PBE gives tetragonal Zr2NbN3 in I4/mmm, #139 (uniaxially strained by +1.5% along [001]) a unit cell dimension a of 3.197 Å, a c of 13.87 Å, a calculated density of 7.438 g/cm³, a mean nearest-neighbour distance of 2.242 Å, a minimum first-shell coordination distance d_min of Nb of 2.261 Å and a longest Nb bond length in the first coordination shell of 2.332 Å.

PBEsol gives hexagonal W2Mn3Si in P63/mmc, #194 (uniaxially strained by -3.6% along [0001]) a unit cell dimension a of 4.782 Å, a c of 7.372 Å, a calculated density of 12.75 g/cm³, a mean nearest-neighbour distance of 2.434 Å, a minimum first-shell coordination distance d_min of Si of 2.331 Å and a longest Si bond length in the first coordination shell of 2.331 Å.